MnRu2Ta3 in P4/mmm
functional: r2SCAN+rVV10
enthalpy of formation: -0.30 eV per atom

ordered WS1.4Se0.6 in Cm
functional: TM
remark: doubtful: it includes the strain energy of another functional's geometry
enthalpy of formation: -0.82 eV per atom

ordered NbSe1.75S0.25 in P3m1
functional: LDA
remark: doubtful: it includes the strain energy of another functional's geometry
enthalpy of formation: -0.87 eV per atom

Cd5ZnS4Te2 in Pmm2
functional: HSE06
enthalpy of formation: -0.67 eV per atom

AgO8P3 in C2/m
functional: r²SCAN
enthalpy of formation: -1.91 eV per atom

AgAu3Ga4Mg4Zr2 in Pm
functional: PBEsol
enthalpy of formation: -0.46 eV per atom

Ag3AsCsPRb2 in R3m
functional: LDA
enthalpy of formation: -0.36 eV per atom

Al5Ga3P2Sb6 in Pm
functional: r²SCAN
enthalpy of formation: -0.27 eV per atom

Cu2Ge3Sr3 in Cmcm
functional: r2SCAN+rVV10
remark: doubtful: it includes the strain energy of another functional's geometry
enthalpy of formation: -0.51 eV per atom

AgLi3Sc4Se8 in I-4
functional: PET-OMat-S (machine-learned potential)
enthalpy of formation: -1.42 eV per atom

GaHf4Si3Ta4 in P2
functional: r2SCAN+SOC
remark: doubtful: it includes the strain energy of another functional's geometry
enthalpy of formation: -0.62 eV per atom

Sb2SnSrZn in Cmc21
functional: LDA
enthalpy of formation: -0.40 eV per atom

LaCo2Ga5 in Immm
functional: HSE06
remark: doubtful: it includes the strain energy of another functional's geometry
enthalpy of formation: -0.34 eV per atom

C3Si2Sn3 in Cm
functional: PBEsol
enthalpy of formation: 0.58 eV per atom

AsAu6Cs2Rb4Sb3 in Pm
functional: PBEsol
enthalpy of formation: -0.45 eV per atom

Ag5Cu4 in Fmm2
functional: PET-OMat-S (machine-learned potential)
enthalpy of formation: 0.09 eV per atom

AlCu3 in P63/mmc
functional: PBEsol
enthalpy of formation: -0.20 eV per atom
observed: AlCu3 (phase not stated): formation enthalpy = -16.8 kcal/mol, or -0.182 eV/atom (298 K)

K4ThO4 in C2/m
functional: r2SCAN+D3(BJ)
remark: doubtful: it includes the strain energy of another functional's geometry
enthalpy of formation: -2.28 eV per atom

Au8Ge in I4/mmm
functional: HSE06
remark: doubtful: it includes the strain energy of another functional's geometry
enthalpy of formation: 0.05 eV per atom

BaIrNiAs2 in I-4m2
functional: r2SCAN+rVV10
enthalpy of formation: -0.70 eV per atom

CuNi2Y in R-3m
functional: r²SCAN
enthalpy of formation: -0.25 eV per atom

W2Al3Ge in Amm2
functional: PBEsol
enthalpy of formation: 0.00 eV per atom

Ta2Nb4MoC7 in R-3m
functional: r²SCAN
enthalpy of formation: -0.60 eV per atom

AuPd4Sc5 in P4/mmm
functional: PET-OMat-S (machine-learned potential)
enthalpy of formation: -0.88 eV per atom

Cr2MnV in I4/mmm
functional: r²SCAN
remark: doubtful: it includes the strain energy of another functional's geometry
enthalpy of formation: 0.13 eV per atom

AgGaMgSe3 in Cm
functional: HSE06
enthalpy of formation: -0.83 eV per atom

HfZr5Al2N2 in Amm2
functional: AM05
remark: doubtful: it includes the strain energy of another functional's geometry
enthalpy of formation: -1.03 eV per atom

Hf2ZrFe6Al3 in Immm
functional: r²SCAN
remark: doubtful
enthalpy of formation: -0.15 eV per atom

Cl3FrTl in Fm-3m
functional: HSE06
enthalpy of formation: -1.40 eV per atom

Br2PtSe2 in C2/m
functional: r2SCAN+D3(BJ)
enthalpy of formation: -0.49 eV per atom

ScRuSi in P-62m
functional: PET-MAD-S 1.6 (machine-learned potential)
enthalpy of formation: -0.98 eV per atom

Se3V2 in P21/m
functional: r²SCAN
enthalpy of formation: -0.83 eV per atom